Computed values

* trigonal MnO2 (space group P-31m): r2SCAN+U density 5.32 g/cm³; vs lab value: MnO2 (pyrolusite, P42/mnm): density = 5 g/cm³
* tetragonal CaEu4Cl4F6 (space group I4/mmm): r2SCAN+U, with Eu²⁺ and U = 5 eV position of the lowest empty 4f level by r2SCAN+U 13.5 eV, position of the highest filled 4f level by r2SCAN+U 2.8 eV
* cubic GdCoAl3 (space group Pm-3m): r2SCAN computed band gap 0.00 eV
* rhombohedral Gd2CO (space group R-3m): r2SCAN volume 16.0 Å³/atom
* rhombohedral Rb3Au3P2 (space group R-3m): PBE energy of formation -0.51 eV/atom
* orthorhombic VNi6Rh (space group Cmmm): r2SCAN energy of formation -0.10 eV/atom
* KAuTe (space group Pmma): r2SCAN energy of formation -0.77 eV/atom
* Rb2SrBr4 (space group I4/mmm): r2SCAN+rVV10 density 3.25 g/cm³, energy above competing phases 86 meV/atom, cohesive energy 3.47 eV/atom